When Cr2O(PO4) (C2/c) is calculated with r2SCAN+U, the formation enthalpy is -2.3 eV/atom. We ran HSE06 on Np2H2IBr3 (P3m1) and found that its calculated energy band gap is 3.2 eV. We ran r2SCAN+rVV10 on RbNaPaS3 (P21/m, monoclinic) and found that its electron effective mass along [010] is 8.7 m0, its electron effective mass at 2° from [10−1] is 14 m0 and its electron effective mass at 11° from [101] is 20 m0. When the 119Sn Mössbauer resonance in AlSnTaO6 (P-31c, trigonal) is calculated with r2SCAN, the δ(Sn) relative to CaSnO3 or SnO2 is 0.00 mm/s, the Mössbauer quadrupole splitting of tin is 0.06 mm/s, the main component Vzz of the EFG tensor at Sn is -0.74 ×10²¹ V/m² and the ηQ(Sn) is 0.00. We ran r2SCAN+rVV10 on Cd4MnSe5 (I-4, tetragonal) and found that its largest on-site spin moment (sphere-integrated) is 4.29 μB. We ran r2SCAN+rVV10 on C16H11ClO2 (P-1, triclinic) and found that its number of electrons in occupied 3p states per Cl atom is 5.1 and its occupied Cl 3p band centre relative to the VBM is -3.23 eV. When La8Zn2Ga (C2/m, monoclinic) is calculated with r2SCAN, the main component Vzz of the EFG tensor at Zn is -2.69 ×10²¹ V/m², the ηQ(Zn) is 0.46, the Zn NQCC (absolute value) is 7.95 MHz, the highest nuclear quadrupole resonance frequency of zinc is 2.30 MHz, the main component Vzz of the EFG tensor at Ga is -4.67 ×10²¹ V/m² and the ηQ(Ga) is 0.73. We ran r2SCAN on YMg16Al12 (R3m, rhombohedral) and found that its N(EF) is 0.29 per eV per atom. We ran r2SCAN on TaNiPt4 (Cmmm, orthorhombic) and found that its number of electrons in occupied 5d states per Ta atom is 3.8, its centroid of the occupied Ta 5d PDOS (EF = 0) is -4.08 eV, its number of electrons in occupied 3d states per Ni atom is 8.8, its centroid of the occupied Ni 3d PDOS (EF = 0) is -1.73 eV, its number of electrons in occupied 5d states per Pt atom is 8.9 and its centroid of the occupied Pt 5d PDOS (EF = 0) is -3.78 eV. When Y2CuAl3 (P63/mmc) is calculated with r2SCAN, the nearest-neighbour bond length d(Cu–Al) is 2.69 Å and the minimum Y–Y interatomic distance is 3.15 Å. When chalcopyrite MgGeAs2 is calculated with r2SCAN, the bulk/shear modulus ratio is 2.03, the longitudinal sound velocity is 4.87 km/s, the transverse speed of sound is 2.66 km/s, the Debye-averaged speed of sound is 2.96 km/s, the Debye temperature (ΘD) is 303 K and the κ_min is 0.67 W/m·K. When LaBS3 (P21/m, monoclinic) is calculated with r2SCAN, the mean atomic volume is 22 A^3/atom. We ran r2SCAN on Ti3AuZn2 (P4/mmm, tetragonal) and found that its unscreened Drude plasma frequency ħω_p is 4.54 eV, its lowest of the three principal unscreened plasma energies is 3.07 eV, its lowest plasmon energy ħω_pl is 13.69 eV, its negative of the ratio of the real to the imaginary part of the permittivity at 633 nm is 0.03, its solar absorptance at zero transmittance is 43 % and its visible light transmission (VLT) through a 10 nm film is 27 %. We ran r2SCAN on CdPtUO6 (P-31c) and found that its average Bader charge of Cd is 1.44 e, its average Bader charge of Pt is 1.60 e, its average Bader charge of U is 2.96 e and its average Bader charge of O is -1.00 e. We ran r2SCAN+rVV10 on CaYRh (I4mm, tetragonal) and found that its number of electrons in occupied 4d states per Y atom is 2.1, its centroid of the occupied Y 4d PDOS (EF = 0) is -1.84 eV, its number of electrons in occupied 4d states per Rh atom is 8.6 and its centroid of the occupied Rh 4d PDOS (EF = 0) is -2.36 eV. When Tl2MnFeCl6 (C2/m, monoclinic) is calculated with r2SCAN+U+rVV10 shifted to the HSE06 gap, the optical absorption edge at 1 μm⁻¹ (direct transitions only) is 4.43 eV, the calculated onset–gap separation (E_onset − E_gap) is 0.96 eV, the optical absorption edge at 10 μm⁻¹ (direct transitions only) is 4.74 eV, the linear absorption coefficient (direct transitions, 589 nm) is 0.00 per μm and the photovoltaic efficiency limit of a 0.5 μm film from direct optical transitions is 0.0 %. We ran r2SCAN on Zr6CoZn2 (P-62m) and found that its C11 is 170 GPa, its C12 is 79.7 GPa, its C13 is 66.5 GPa, its C33 is 170 GPa and its C44 is 28.1 GPa. When LaZnGa2 (Cmcm, orthorhombic) is calculated with r2SCAN, the number of electrons in occupied 4s states per Ga atom is 1.1, the centroid of the occupied Ga 4s PDOS (EF = 0) is -6.42 eV, the number of electrons in occupied 4p states per Ga atom is 2.3 and the centroid of the occupied Ga 4p PDOS (EF = 0) is -2.72 eV. We ran r2SCAN on MgHfZnIn (Pmmm) and found that its absorption cross section per unit volume of a small sphere in water from 400 to 700 nm is 14 μm²/μm³ and its absorption cross section per unit volume of a small sphere in water from 700 to 1350 nm is 5.9 μm²/μm³. We ran r2SCAN+rVV10 on C4H8AsOPS2 (P-1, triclinic) and found that its energy offset between the first and second valence bands is 0.12 eV. We ran r2SCAN on MgPtO2 (Cmmm, orthorhombic) and found that its net spin moment is 0.0 Bohr magnetons per atom. We ran r2SCAN on Fe5CoIr6 (C2/m) and found that its mean atomic volume is 13 A^3/atom. When TiNb5 (C2/m, monoclinic) is calculated with r2SCAN, the intraband plasma frequency is 5.26 eV, the root mean square (RMS) electron velocity on the Fermi surface is 3.43 ×10⁵ m/s, the electrical resistivity times electron MFP is 6.73 ×10⁻¹⁶ Ω m², the minimum plasma frequency is 4.81 eV, the largest principal plasma frequency is 5.73 eV and the product of bulk resistivity and mean free path (ρ0λ) along the optimal axis is 5.86 ×10⁻¹⁶ Ω m². We ran r2SCAN on Ti2V4Zn3N3 (C2/c, monoclinic) and found that its ρλ along the worst axis is 25.5 ×10⁻¹⁶ Ω m².